Computed values

clean GaP(110), reaction Zn(C2H5)2(g) → ZnC2H5* + C2H5* (dissociative adsorption; ZnC2H5 goes to the P atom and C2H5 to the Ga atom) at two bonded surface atoms (bare Ga and bare P), 1.25 nm² cell
functional: r²SCAN+rVV10
product bond length r(Zn–P) for the newly formed bond: 2.26 Å
product bond length r(C–Ga) for the newly formed bond: 1.99 Å